Computed values

| Crystal | Symmetry | Method | Atomic volume [Å³ per atom] |
|---|---|---|---|
| Li₄Ag₂F₁₁ | P1̄ | r²SCAN | 12 |